Computed values

- (100)-oriented HgZnTe2 surface in Pna2_1, 3.8 Å film: PBEsol calculated Eg 1.49 eV
- (11-20)-oriented Ru2NiCu5 surface in P3m1, 6.4 Å film: HSE06 average DOS within approximately ±0.2 eV of the Fermi level 0.434 states/eV per atom
- As2S2Se in P2_1/c, free-standing 2D crystal, 2 layers: r2SCAN+D3(BJ) average electron effective mass 1.06 mₑ
- Ag4Al7 in P1: r2SCAN+SOC average DOS within approximately ±0.4 eV of the Fermi level 0.294 states/eV per atom
- Zr3O, (11-20)-oriented film, about 11 Å thick, with Sn for the outermost Zr: r2SCAN WF 4.65 eV
- NaLiBe2P2 in P-3m1, neutral sodium-site vacancy, 54-atom cell, from the pure elements: SCAN (remark: doubtful: it includes the strain energy of another functional's geometry) formation energy E_f 2.44 eV
- LiAlO2 in I41/amd, (110) surface, 6.9 Å film: SCAN+rVV10 ionisation energy 5.84 eV
- SrYCuSe3 in Cmcm, Pd substituting for Cu, 16.7% Pd: r2SCAN+D3(BJ) calculated largest energy gap near the Fermi level 1.297 eV, calculated energy gap between occupied and unoccupied states 0.000 eV
- (110)-oriented CaAuZn3 surface in Cmcm, 5.1 Å film: HSE06 (remark: doubtful: it includes the strain energy of another functional's geometry) specific surface energy 0.72 J m-2
- KTlAu2Te2 in P-3m1, neutral Tl vacancy, 24-atom cell, from the pure elements: PBEsol formation energy E_f 0.72 eV
- W2RhAl5 in P4/mmm, neutral aluminum-on-rhodium antisite defect, 32-atom cell, from the pure elements: r2SCAN (remark: doubtful) formation energy E_f -0.98 eV
- (100)-oriented CdHg2Te3 surface in I-4m2, 9.2 Å film: PBEsol specific surface energy 0.20 J m-2
- Y2GeCl2 in R-3m, sheet, 1 layer: LDA ionisation energy 4.59 eV
- Ca2MgNi2 in Immm: PET-OMat-S (machine-learned potential) min. optical phonon freq. at Γ (imag. as negative) 128.3 1/cm
- SnGe3Si3 in R3m: PBEsol a-axis length 4.022 Å, c lattice constant 69.05 Å
- (11-20)-oriented TaCu2 surface in P6/mmm, 4.2 Å film: r2SCAN WF 4.68 eV
- (010)-oriented Pb3CdSeTe3 surface in Cm, 4.4 Å film: HISS ionisation energy 5.55 eV
- Mg2Zr2Ti in I4/mmm, neutral Mg vacancy, 65-atom cell: HSE12s average DOS within approximately ±0.4 eV of the Fermi level 0.601 states/eV per atom
- molybdenum phosphide in P3m1, arsenic-on-molybdenum substitution, 1 in 18: LDA average DOS within approximately ±0.4 eV of the Fermi level 0.426 states/eV per atom
- (001)-oriented Pt2Ni surface in I4/mmm, 22.0 Å film: PBEsol WF 5.68 eV
- (100)-oriented Fe3Pt surface in I4/mmm, 7.3 Å film: PBEsol magnetic moment per atom 2.20 μ_B/atom
- (001)-oriented InSn surface in Pmmn, 13.4 Å film: HSE06 WF 4.17 eV
- MgMnSn in P4/nmm: HSEsol average DOS within approximately ±0.4 eV of the Fermi level 0.277 states/eV per atom, spin polarisation in the vicinity of the Fermi level -20.60 %, maximum spin magnetic moment on a single atom 4.335 μ_B
- thallium tin trichloride in R3c, bismuth-on-tin substitution, 1 in 6: PBEsol (remark: doubtful: the moment doesn't fit the electron count, so bands are partly filled on this k-mesh) cell spin magnetic moment 0.556 μ_B, maximum spin magnetic moment on a single atom 0.163 μ_B
- sulphur trioxide in P2_1/c, tellurium-on-sulfur substitution, 1 in 8: LDA calculated largest energy gap near the Fermi level 2.761 eV, calculated energy gap between occupied and unoccupied states 2.761 eV
- TlCrF6 in R-3, neutral chromium-on-thallium antisite defect, 32-atom cell, from the pure elements: r2SCAN formation energy E_f -3.93 eV
- RaSrNiWO6 in F-43m: PBEsol (remark: not the ground state) maximum spin magnetic moment on a single atom 1.603 μ_B
- CuV2F12 in P-1, sheet, 2 layers: rVV10 magnetic moment per atom 0.07 μ_B/atom
- WTiSn2S8 in C2/m, neutral S vacancy (next to 2 Sn and 1 Ti), 24-atom cell: r2SCAN average DOS within approximately ±0.4 eV of the Fermi level 0.324 states/eV per atom
- ZrMnPt2 in I-4m2: PBEsol bulk modulus B 199 GPa
- WSTe, neutral sulfur-site vacancy in a sheet, 36-atom cell, from the pure elements: r2SCAN+D3(BJ)+SOC (remark: doubtful: it includes the strain energy of another functional's geometry) formation energy E_f 3.21 eV
- Ti2NbVO8 in Imm2: PBEsol E_f -2.83 eV per atom